We ran r2SCAN+U+rVV10 on monoclinic Ca<sub>2</sub>NiTeO<sub>6</sub> (space group P2<sub>1</sub>/c) and found that its magnetic moment is 0.00 μB/atom.
When triclinic Cu<sub>8</sub>TiSi<sub>3</sub>S<sub>12</sub> (space group P1) is calculated with B3LYP, the magnetic moment is 0.00 μB/atom.
When tetragonal iron tin germanide Fe<sub>6</sub>SnGe (space group P4/mmm) is calculated with r2SCAN, the magnetic moment is 1.95 μB/atom.
We ran r2SCAN on monoclinic intermetallic Pd<sub>5</sub>Bi<sub>2</sub> (space group C2/m) and found that its magnetic moment is 0.00 μB/atom.
We ran r2SCAN+U on monoclinic barium strontium copper oxide BaSr<sub>15</sub>Cu<sub>8</sub>O<sub>24</sub> (space group C2) and found that its magnetic moment is 0.00 μB/atom.
We ran r2SCAN on monoclinic intermetallic Dy<sub>2</sub>Cu<sub>3</sub>Ga (space group Cm) (remark: 4f moments left out) and found that its magnetic moment is 0.00 μB/atom.
We ran r2SCAN on B19 MoIr (space group Pmma) and found that its magnetic moment is 0.00 μB/atom.
We ran HSE06 on hexagonal perovskite-related Ba<sub>7</sub>Nb<sub>4</sub>MoO<sub>20</sub> and found that its magnetic moment is 0.00 μB/atom.
When Y8ReSi7O28 (space group P1) is calculated with r2SCAN (remark: the magnetic order is undecided), the magnetic moment is 0.02 μB/atom.
We ran r2SCAN on triclinic CuAu<sub>2</sub>AsO<sub>4</sub> (space group P1) and found that its magnetic moment is 0.00 μB/atom.
We ran r2SCAN+U on monoclinic calcium vanadium oxide Ca<sub>2</sub>V<sub>3</sub>O<sub>9</sub> (space group Cc) and found that its magnetic moment is 0.00 μB/atom.
When Ba3GeO4 (space group Pmn21) is calculated with r2SCAN, the magnetic moment is 0.00 μB/atom.
As measured, Fe5Si3 (P63/mcm) has a saturation moment per atom of 0.606 μB (D8_8 (Mn5Si3 type), 0 K). We ran r2SCAN on xifengite (Fe<sub>5</sub>Si<sub>3</sub>) and found that its magnetic moment is 0.00 μB/atom.
When orthorhombic intermetallic Ca<sub>3</sub>MgIn<sub>2</sub> (space group Cmmm) is calculated with r2SCAN, the magnetic moment is 0.00 μB/atom.
When monoclinic intermetallic Pt<sub>6</sub>Cu<sub>5</sub>In (space group P2/m) is calculated with r2SCAN, the magnetic moment is 0.00 μB/atom.
When hexagonal intermetallic Ti<sub>5</sub>Sn<sub>3</sub> (space group P6<sub>3</sub>/mcm) is calculated with r2SCAN+rVV10, the magnetic moment is 0.00 μB/atom.